crystal & space group & experiment & method & E$_{f}$ [eV atom⁻¹] \\
\hline
BN (boron nitride) & P$\bar{6}$m2, no. 187 & BN (phase not stated): formation enthalpy -254.4 kJ/mol, or -1.318 eV/atom (298 K) & LDA & -1.5 \\